DFT results

Calculations on Se-substituted InP (F-43m, P-site dopant fraction 6.25%, dopant concentration 1.2×10²¹ cm⁻³) (without spin-orbit coupling, r2SCAN+rVV10 cell size and shape kept as before doping, periodically spaced neutral dopants) with r²SCAN (remark: the same calculation in HSE06 missed its lab check) yield a Burstein–Moss shift of the undoped host at the same electron concentration in the rigid-band approximation of 1.125 eV, an electron optical mass (pristine host, rigid-band model, same carrier concentration) of 0.301 m_0 and an unscreened plasma energy of the undoped host in the rigid-band approximation at the same electron concentration of 2.37 eV.
With r²SCAN, we obtain for oxygen vacancy near the a-ZrO2/a-Al2O3 interface (interface 2, depth 5.6 Å into a-ZrO2, 3 zirconium neighbors) (remark: one site in one model; a nearby site is lower; a lower state of another sort isn't counted; the defect moves or rebonds away from this site; includes a wider rearrangement of the stack; not converged with the cell's size; a lower structure may be missing; the same calculation in HSE06 missed its lab check) an effective correlation energy U for defect charge q = +1 of 0.76 eV.
With r²SCAN, we obtain for a Ga atom (bonded to 4 O; 2.86 Å from the defect) at an O vacancy holding one H (charge +1; as H on metal; the missing O was bonded to 1 In and 2 Ga; nearest metals Ga at 1.9 Å, In at 2.5 Å, Ga at 2.9 Å, Ga at 2.9 Å and Ga at 3.3 Å) in amorphous In-Ga-Zn-O (In:Ga:Zn = 1:4:1) (remark: not checked against measurements; a learned potential made the glass; without the cell's charged background, about 0.2 eV higher per unit of positive charge; with the core hole its sign may differ) an initial-state Ga 1s core-level binding energy shift relative to the Ga average in the defect-free film of 1.02 eV and an initial-state Ga 1s core-level binding energy shift relative to the same atom in the defect-free structure of 0.82 eV.
Calculations on the gas-phase dissociative electron attachment e⁻ + CF2CFCF2 → CF2=C=CF2⁻ + F (parent molecule: pentafluoroallyl radical) with r²SCAN-D4//ωB97X-D3(BJ) (remark: not checked against measurements) yield a thermodynamic threshold (T = 0 K) of 2.21 eV.
Calculations on a lone Bi atom on free-standing graphene with a V3 trivacancy with rev-vdW-DF2 on r²SCAN+rVV10 geometries (remark: the same calculation in r2SCAN+rVV10 missed its lab check) yield a depth of the deepest binding site below the free-atom energy (positive if bound) of 4.37 eV, a saddle-point energy for passing through, measured from the free-atom limit of -1.43 eV, an energy at the most stable site relative to an adatom on the pristine sheet of -4.19 eV and an energy of the penetration transition state referenced to the adatom on the pristine sheet of -1.25 eV.
Calculations on the reaction SiCl3N(CH3)2* → N(CH3)2* + SiCl3* on Si-terminated C54-TiSi2(111) with harmonic transition-state theory on r²SCAN+rVV10//rev-vdW-DF2 (remark: the same calculation in rev-vdW-DF2 missed its lab check on barriers; only an estimate, as no saddle converged) yield a base-10 logarithm of the forward reaction rate constant in s⁻¹ at 200 °C of -2.9, a base-10 logarithm of the forward reaction rate constant in s⁻¹ at 300 °C of -0.3, a base-10 logarithm of the forward reaction rate constant in s⁻¹ at 400 °C of 1.5, a log10(k_rev/s⁻¹) at 300 °C, per site at unit coverages of -3.9 and a log10 of the reactive sticking coefficient at 300 °C of -12.5.
With ωB97M-V//ωB97X-D3(BJ), we obtain for the gas-phase ion-pair formation e⁻ + Mg(OEt) → Mg⁺ + OEt⁻ + e⁻ (remark: not checked against measurements) a thermodynamic threshold (T = 0 K) of 8.35 eV.
Calculations on Fe interstitial migration in β-silicon nitride (space group P63/m) (path: the lowest for long-range travel along one line, charge 0) with HSE06 (remark: the supercell may bias an open shell's anisotropy; not checked against measurements) yield a dE_m/dε for in-plane biaxial strain, (001) plane (ε > 0 in tension) of -62 meV/%, a min. dE_m/dε over orientations (uniaxial stress ∥ [100], tensile ε > 0) of -33 meV/% and a maximum strain derivative of the migration barrier over orientations, uniaxial stress along [100] (tensile strain positive) of -4 meV/%.
Calculations on gaseous TiH⁺ (triplet, cation of: titanium monohydride) with B2GP-PLYP-D3(BJ)//ωB97X-D3(BJ) (remark: the singlet is spin-contaminated, so the true gap is probably about twice this) yield a S–T gap E_singlet − E_triplet (without ZPVE) of 0.54 eV.
Calculations on AlMe3 adsorbed on hydroxylated β-Ga2O3(010), with 5.8 terminal OH and 5.8 bridging OH per nm² (coverage 0.73 per nm², intact) with HSE06-D3//r²SCAN+rVV10 (remark: not checked against measurements; at best metastable, as a reacted form is lower in r2SCAN+rVV10) yield an adsorption energy referenced to half a gas-phase Al2Me6 dimer of -1.01 eV.
With r²SCAN, we obtain for (Mg, Ti)-codoped w-GaN with Mg on 16.7% and Ti on 16.7% of cation sites ((0001) film, in-plane biaxial strain -2%, a single quasi-random Ga32Mg8Ti8N48 configuration) (remark: not checked against measurements) a kt² of 1.2 %.
Calculations on an isolated pair of neutral B and Xe atoms (lowest electronic state found, the interaction energy over the bare nuclei's repulsion) with scalar-relativistic r²SCAN (remark: not checked against measurements) yield a ratio of the interatomic potential to the unscreened nuclear Coulomb repulsion at 0.15 Å of 0.343, a ratio of the interatomic potential to the unscreened nuclear Coulomb repulsion at 0.2 Å of 0.268, a ratio of the interatomic potential to the unscreened nuclear Coulomb repulsion at 0.25 Å of 0.209, a ratio of the interatomic potential to the unscreened nuclear Coulomb repulsion at 0.3 Å of 0.166, a ratio of the interatomic potential to the unscreened nuclear Coulomb repulsion at 0.35 Å of 0.135 and a ratio of the interatomic potential to the unscreened nuclear Coulomb repulsion at 0.4 Å of 0.112.
Calculations on gaseous In(SiMe3)Cl2 (name: dichloro(trimethylsilyl)indium) with r²SCAN-D4//ωB97X-D3(BJ) (remark: not checked against measurements) yield a vertical IE of 9.08 eV, an adiabatic IP of 8.46 eV, a vertical electron affinity EA_v of 0.56 eV, an electron affinity E(optimized neutral) − E(optimized anion) of 1.60 eV and an anion VDE of 2.45 eV.
Calculations on H2O adsorbed on a full inhibitor layer of pivalic acid (bound by tBuCOOH → C5H9O2* + ½ H2; 3.4 per nm²) on clean Cu(111) (1.48 nm² periodic slab model) with optB88-vdW//r²SCAN+rVV10 (remark: r2SCAN+rVV10 missed its lab check on layers' densities and losses) yield an E_ads of the molecule (negative = bound) of -1.04 eV.
Calculations on [CoF2(OH)(H2O)]- in aqueous media (tetrahedral, quartet) with ωB97M-V/SMD//B3LYP-D4 with no outer waters yield a partial charge on Co from IAO population analysis of 1.42 e, an average intrinsic atomic orbital (IAO) charge per F ligand of -0.85 e, a partial charge on the hydroxide ligand from intrinsic atomic orbital analysis of -0.80 e, a total IAO partial charge of the H₂O ligand of 0.08 e, a maximum hydrogen IAO charge of 0.433 e and a Co atomic spin density of 2.77.
Calculations on a surface O atom (bonded to 2 Al, and to Ga of the adsorbate; accepting an H bond from O; level with the adsorbate-free surface's top heavy atom) beside the adsorbed product of the step O-H* + GaMe3 → O-GaMe2* + CH4 on hydroxylated α-Al2O3(0001), with 15.3 bridging OH per nm² (coverage 0.73 per nm²) with HSE06 ΔSCF on r²SCAN+rVV10 geometries (remark: its lab check passed, but had no case like this; the product may have lower forms) yield an O 1s core-electron binding energy (CEBE) from the adsorbate-free substrate's vacuum level on a scale anchored to one measured line of 533.87 eV and an O 1s relative binding energy (substrate line set to zero) of -0.29 eV.
Calculations on MoBr4 adsorbed on Mo(110) precovered with 5.3 Br per nm² (1.12 nm² cell) with rev-vdW-DF2 (remark: this method missed its lab check on clean surfaces; it may split as it lands) yield an E_ads (negative if bound) of -3.54 eV.
Calculations on interstitial chlorine in amorphous indium gallium zinc oxide (In:Ga:Zn = 3:2:1) (three-coordinate chloride site when q = -1, r(In–Cl) = 2.47, 2.57 and 2.82 Å, EC − EF = 0, ½Cl2 reference state) with HSE06 (remark: a learned potential made the glass; not checked against measurements; one site in one model) yield an E^f (q = -1) of -0.43 eV.
Calculations on the gas-phase dissociative electron attachment e⁻ + CHFCl → CFCl + H⁻ with CCSD(T)//ωB97X-D3(BJ) (remark: not checked against measurements) yield a thermodynamic threshold (T = 0 K) of 2.45 eV.
With optB88-vdW//r²SCAN+rVV10, we obtain for the reaction O-[C4H12NSi]* + Ru(EtCp)2 → O-Ru(EtCp)* + [C4H12NSi]EtCp (Ru(EtCp)2 = bis(ethylcyclopentadienyl)ruthenium) at a full inhibitor layer of bis(dimethylamino)dimethylsilane (bound by SiMe2(NMe2)2 + H* → SiC4H12N* + C2H7N; 0.7 per nm²) on methylated amorphous SiO2 as a model for SiOCH, with 2.8 Si–CH3 nm⁻² and 1.4 OH nm⁻² (1.45 nm² periodic slab model) (remark: not checked against measurements; one patch of a glass that a learned potential made; the slab may have a lower form) a reaction energy from the separated reactants to the adsorbed products of 2.52 eV and a reaction energy from the separated reactants to the separated products of 3.40 eV.
Calculations on interstitial H in a stack of orthorhombic Hf0.5Zr0.5O2 between TiN(111) electrodes with 5.6 more O per nm² (2.2 Å from the outermost electrode layer at interface 2, areal density 6.3×10¹³ cm⁻²) with HSE06 (remark: one site in one model; run without spin; not checked against measurements) yield an E_f(EF,electrode) relative to molecular H2 of 0.36 eV.
With harmonic transition-state theory on r²SCAN+rVV10//rev-vdW-DF2, we obtain for the dissociation of adsorbed AlHF2 into adsorbed AlHF and F on the Al/Ir-terminated IrAl(110) surface (remark: the same calculation in rev-vdW-DF2 missed its lab check on barriers; the saddle has no imaginary mode on a rigid slab) a log10 of the reactive sticking coefficient at 300 °C of 0.0.
Calculations on wurtzite GaN with Yb on 33.3% of the cation sites (stress-free, one quasi-random Ga32Yb16N48 cell, single domain) with PBEsol (remark: not checked against measurements) yield a piezoelectric coefficient e33 of 1.82 C m⁻², a piezoelectric coefficient e31 of -0.59 C m⁻², a piezoelectric coefficient e15 of -0.30 C m⁻² and an e31,eff of a substrate-clamped thin film of -1.61 C m⁻².
With transition-state theory on r²SCAN+rVV10, we obtain for the reaction Si-C + HF → Si-F + H-C of one molecule with one Si-C bond in Si32C16O48H32 model of organosilicate glass (SiCOH) in which one bridge in four is CH2 (a single typical 1.85 Å bond between the attacked Si (bound to 2 O, 2 C) and the leaving C (bound to 2 H, 2 Si, angles to the bond 105°, 109°, 118°)) (remark: not checked against measurements; the glass is a bond-switching model; may be several orders of magnitude too high; no tunnelling or back reaction) a decadic logarithm of the rate coefficient in s⁻¹ for a molecule in the site neighbouring the bond at 25 °C of -20.8 and a log10(r/s⁻¹) for the per-bond rate r at 25 °C and an equilibrium gas pressure of 1 bar of -20.8.
With HSE06 ΔSCF, we obtain for a Si atom (bonded to 3 N at 1.86 to 2.04 Å; 0.0 Å from the defect's centre; 1.0 Å into the amorphous Si3N4 from the interface at the N face (000-1) of Al0.25Ga0.75N) at a Si dangling bond (backed by three N) (charge -1; 1.0 Å into the amorphous Si3N4 from the interface at the N face (000-1) of Al0.25Ga0.75N) in a stack of Al0.25Ga0.75N with Si3N4 films on its polar faces (remark: atoms' shifts narrowly missed their lab check; one small model of the interface; the frozen core made Si's shifts 12% too large in test molecules) a Si 2p XPS peak shift toward higher binding energy from the average position inside the amorphous Si3N4 before the defect is introduced of -1.87 eV.
With HSE06 (partly with r²SCAN force constants) + T-matrix and Boltzmann transport, we obtain for Hf(B) in zinc-blende boron nitride (charge state +1, free-carrier scattering neglected, defect concentration 1 × 10²⁰ cm⁻³, T = 300 K, RTA) (remark: the same calculation in r2SCAN missed its lab check on dopants that give free carriers; the defect's scattering is probably a little low; from a small supercell, whose images affect the defect strongly) a frequency below which phonons contribute 50% of κL of 13 THz and a phonon mean free path at 50% cumulative thermal conductivity of 69 nm.
With PBEsol, we obtain for the fcc Cu(111) / 7 atomic planes of Ta-terminated rock-salt TaN(111) / fcc Cu(111) junction (listed from the bottom up, matched at 13:9:13 surface cells, strained by up to 1.5%, each crystal's close-packed rows turned from the last one's by 14° then 14°, the two leads aligned) (remark: the same calculation in r2SCAN missed its lab check; an idealized interface) an ideal work of adhesion between the TaN layer and the copper below it of 4.27 J/m2 and a Wad between the TaN and the upper Cu of 4.31 J/m2.
With G0W0@r²SCAN + r²SCAN relaxation energies, we obtain for interstitial B in MgAl2O4 spinel (space group Fd-3m) (remark: a lower state may be missing; an unsure finite-size correction; the host's gap may be too narrow; not converged with the cell's size; not checked against measurements) a (3+/+) defect level above the top of the valence band of 5.12 eV.
Calculations on Si-O bond breaking by F⁻ in the water-solvated Si(CH3)(OH)2-OSiH3 cluster model of a low-dielectric-constant organosilicate (associative attack at 1 molar etchant, with 3 more water molecules included explicitly) with r²SCAN-D4/SMD//B3LYP-D4 (remark: this method missed its lab check) yield a Gibbs free energy of activation ΔG‡ at 25 °C for the greatest climb from the reactants or any previously reached minimum of 56.5 kJ mol⁻¹ and a base-10 logarithm of the per-bond Eyring rate in s⁻¹ at 25 °C and an etchant concentration of 1 mol L⁻¹ of 2.9.
Calculations on gaseous CHI2 (name: diiodomethyl radical) with B2GP-PLYP-D3(BJ)//ωB97X-D3(BJ) yield an adiabatic IP of 7.68 eV.
Calculations on the reaction AlCpCl2* → AlCl2* + (Cp)* on Al/Co-terminated CoAl(110) with harmonic transition-state theory on optB88-vdW//rev-vdW-DF2 (remark: the same calculation in rev-vdW-DF2 missed its lab check on barriers) yield a base-10 logarithm of the forward reaction rate constant in s⁻¹ at 200 °C of 7.4, a base-10 logarithm of the forward reaction rate constant in s⁻¹ at 300 °C of 8.5, a base-10 logarithm of the forward reaction rate constant in s⁻¹ at 400 °C of 9.3, a log10(k_rev/s⁻¹) at 300 °C, per site at unit coverages of 10.5 and a log10 of the reactive sticking coefficient at 300 °C of 0.0.
With scalar-relativistic r²SCAN, we obtain for a two-atom system of uncharged P and Cr in free space (lowest-energy electronic solution found, interaction potential in units of the bare nucleus–nucleus Coulomb energy) (remark: not checked against measurements) a ratio of the interatomic potential to the unscreened nuclear Coulomb repulsion at 1.1 Å of 0.00850, a ratio of the interatomic potential to the unscreened nuclear Coulomb repulsion at 1.2 Å of 0.00587, a ratio of the interatomic potential to the unscreened nuclear Coulomb repulsion at 1.3 Å of 0.00400, a ratio of the interatomic potential to the unscreened nuclear Coulomb repulsion at 1.4 Å of 0.00252, a ratio of the interatomic potential to the unscreened nuclear Coulomb repulsion at 1.5 Å of 0.00141 and a ratio of the interatomic potential to the unscreened nuclear Coulomb repulsion at 1.6 Å of 0.000600.